First-principles data

| formula | symmetry | theory | result |
|---|---|---|---|
| tetragonal La<sub>2</sub>AgAu<sub>4</sub>Al<sub>3</sub> | P-4m2, #115 | DFT (r2SCAN) | plasma energy 4.20 eV; RMS Fermi velocity 5.28 ×10⁵ m/s; ρλ 16.4 ×10⁻¹⁶ Ω m²; lowest plasma frequency ω<sub>p</sub> 2.88 eV; largest principal plasma frequency 4.72 eV; resistivity–mean free path product along the best axis 13.1 ×10⁻¹⁶ Ω m² |
| orthorhombic Lu<sub>3</sub>Tl<sub>5</sub> | Cmcm, #63 | DFT (r2SCAN) | Lu 5d partial density of states at the Fermi level per eV per Lu atom 0.66; Lu 4f partial density of states at the Fermi level per eV per Lu atom 0.001; Tl 6s partial density of states at the Fermi level per eV per Tl atom 0.045; Tl 6p partial density of states at the Fermi level per eV per Tl atom 0.27 |